(10-10)-oriented hexagonal LaPdIn surface [P-62m, hexagonal], 13.1-Å-thick slab | HSE06 | work function Φ: 2.76 eV
(001)-oriented orthorhombic Fe5Al6 surface [Immm, orthorhombic], 17.7-Å-thick slab | optB86b-vdW | work function Φ: 4.70 eV
(001)-oriented orthorhombic Co4Ni surface [Immm, orthorhombic], 6.1-Å-thick slab | r2SCAN | work function Φ: 4.50 eV
Zr4NiAg [P4/mcc], (101) surface, 8.2 Å film | WC | work function Φ: 3.03 eV
(110)-oriented tetragonal BSi2P surface [I-42d, tetragonal], 8.8-Å-thick slab | r2SCAN+D4 | work function Φ: 4.79 eV
BaIrGe [P4/nmm], (100) surface, 6.3 Å film | r2SCAN | work function Φ: 2.38 eV
Ni5Si2 [Cccm], (010) surface, 11.0 Å film | HSE06 | work function Φ: 4.24 eV
(001)-oriented orthorhombic TaPt2 surface [Cmcm, orthorhombic], 11.8-Å-thick slab | PBEsol | work function Φ: 5.01 eV
LaNiSiN [P4/nmm], (100) surface, 7.6 Å film | BEEF-vdW | work function Φ: 3.25 eV
Ba4SrAu [P21/m], (010) surface, 12.5 Å film | BLYP+D3(BJ) | work function Φ: 0.41 eV
BaCu2Sb2 [P4/nmm], (100) surface, 4.6 Å film | HISS | work function Φ: 3.85 eV
Mn2Fe [C2/m], (100) surface, 4.3 Å film | PBEsol | work function Φ: 4.54 eV
(110)-oriented cubic VRuRhZn surface [F-43m, cubic], 4.2-Å-thick slab | HSE06 | work function Φ: 4.80 eV
monoclinic TaNi2Te3 [P21/m, monoclinic], freestanding sheet, thickness of 2 layers | HISS | work function Φ: 4.99 eV
Hf2Zr2NbN5 [Imm2], (010) surface, 6.8 Å film | HSE06 | work function Φ: 2.07 eV
PdNi3 [C2/m], (010) surface, 5.2 Å film | r2SCAN | work function Φ: 4.34 eV
(100)-oriented tetragonal TiVAs surface [P4/nmm, tetragonal], 10.6-Å-thick slab | vdW-DF2 | work function Φ: 3.73 eV
(100)-oriented orthorhombic YNiGe2 surface [Cmcm, orthorhombic], 10.1-Å-thick slab | r2SCAN+rVV10 | work function Φ: 4.20 eV
(010)-oriented orthorhombic Ba3Cu2O5 surface [Immm, orthorhombic], 8.1-Å-thick slab | r2SCAN | work function Φ: 3.16 eV
(100)-oriented tetragonal Nb2Fe surface [I4/mmm, tetragonal], 7.8-Å-thick slab | vdW-DF-C09 (remark: doubtful) | work function Φ: 3.50 eV
(11-20)-oriented hexagonal MoNiCu surface [P-6m2, hexagonal], 8.2-Å-thick slab | LDA | work function Φ: 5.33 eV
(100)-oriented tetragonal Sc4AsTe3 surface [I4/mmm, tetragonal], 14.2-Å-thick slab | LDA | work function Φ: 3.66 eV
Pb4Cd2S3Se3 [C2/m], (010) surface, 6.2 Å film | LDA | work function Φ: 4.44 eV
Y3PdAg2 [P4/mmm], (110) surface, 5.0 Å film | optB86b-vdW | work function Φ: 3.30 eV
CaPd4In2 [P42/mnm], (100) surface, 11.7 Å film | optB88-vdW | work function Φ: 3.73 eV
orthorhombic Sn3CuO4 [Amm2, orthorhombic], freestanding sheet, 1L nanosheet | r2SCAN+SOC (remark: doubtful) | work function Φ: 4.73 eV
AgSeO3 [P21/m], sheet, 2 layers | HSE06+D3(BJ) | work function Φ: 6.16 eV
Ba8Mg [I4/mmm], (101) surface, 9.0 Å film | BEEF-vdW | work function Φ: 2.47 eV
(100)-oriented tetragonal BaCuCrAs2 surface [I-4m2, tetragonal], 8.1-Å-thick slab | WC | work function Φ: 3.50 eV
(110)-oriented orthorhombic YIrGe surface [Pnma, orthorhombic], 7.2-Å-thick slab | r2SCAN | work function Φ: 3.82 eV
(100)-oriented tetragonal Ca2Pd3 surface [P4/mbm, tetragonal], 10.5-Å-thick slab | r2SCAN | work function Φ: 3.04 eV
MgY2Au, (110) film, about 8 Å thick, with Hg for the outermost Au | v2-sregTM | work function Φ: 3.94 eV